First-principles data

- U2CuAuSn2 (space group P-6m2), 1 + 1 superlattice: DFT-PBEsol net magnetization 0.85 μ_B/atom
- LiNi3 (space group Pm-3m, No. 221): DFT-PBEsol volume 10.4 Å3/atom
- BiIn8Sb (space group P-3m1, No. 164), (2+2) SL: DFT (r2SCAN) (remark: doubtful: differences from other cells or methods may come from unequal k-meshes, smearings or other settings) ρ_calc 7.556 g/cm^3, nearest-neighbor distance averaged over all atoms 3.369 Å, lattice constant a 3.373 Å, c 55.73 Å, mean Bi–neighbor distance (12 nearest neighbors) 3.423 Å, mean Sb–neighbor distance (12 nearest neighbors) 3.373 Å
- V6GaIr (space group Pm-3), 1 + 1 superlattice: OFR2 (remark: doubtful: it includes the strain energy of another functional's geometry) E_form -0.38 eV/atom
- CuLiLa2Sr2S2Te4 (space group Amm2, No. 38), (1+1) SL: DFT (r2SCAN) ρ_calc 5.225 g/cm^3, nearest-neighbor distance averaged over all atoms 2.749 Å, lattice constant a 11.00 Å, lattice parameter b 4.403 Å, c 14.41 Å, mean Li–neighbor distance (4 nearest neighbors) 2.653 Å
- SnCdPb2S4 (space group P2/m, No. 10): SOGGA E_form -0.49 eV/atom
- PtNiGe4 (space group P21212, No. 18), (2+2) SL: SevenNet-0 (machine-learned potential) (remark: doubtful: it relaxed to a cell whose proportions differ from the given one's by over 8%) G_Hill 17.79 GPa, Hill-averaged Young's modulus 50.39 GPa, ν_H 0.416, longitudinal acoustic velocity (polycrystalline average) 3.776 km s⁻¹, v_t (polycrystal) 1.432 km s⁻¹, Debye temperature Θ_D from the average sound velocity 186.8 K
- BiLaLi2Se4 (space group P2/m, No. 10): PET-OMat-S (machine-learned potential) volume 25.3 Å3/atom
- Am2O2BrCl (space group P21/m, No. 11), (2+2) SL: PBEsol+U+SOC net magnetization 1.86 μ_B/atom
- MnCuNaTe2 (space group P3m1, No. 156): PBEsol+DMFT calculated band gap 1.46 eV
- RuPd (space group P-3m1, No. 164), (2+2) SL: hybrid DFT (HSE06) calculated band gap 0.00 eV
- MnS2 (space group P-3m1, No. 164): LDA (VWN) density of states within about 0.4 eV of the Fermi energy 0.504 states/eV per atom, spin polarisation near the Fermi level -27.81 %, largest atomic spin magnetic moment 2.739 Bohr magnetons; vs measured: MnS2 (Pa-3): ordered moment 5 μB (for Mn, 4.2 K)
- CoTeS (space group Pmn21, No. 31): MACE-MPA-0 (machine-learned potential) Debye temperature Θ_D from the average sound velocity 353.1 K
- AuPt8NiRu2 (space group Pmm2, No. 25), (1+1) SL: HISS density of states within about 0.4 eV of the Fermi energy 0.428 states/eV per atom, spin polarisation near the Fermi level -36.48 %, largest atomic spin magnetic moment 2.622 Bohr magnetons
- Ni2BC (space group C2/m, No. 12), (2+2) SL: DFT (r2SCAN) ρ_calc 7.186 g/cm^3, nearest-neighbor distance averaged over all atoms 1.770 Å, lattice constant a 7.180 Å, lattice parameter b 3.224 Å, c 5.616 Å, β angle of the conventional unit cell 94.54 degrees
- Bi2Zn2CaBaH2 (space group Pm, No. 6), (1+1) SL: PBEsol+D3(BJ) calculated band gap 0.36 eV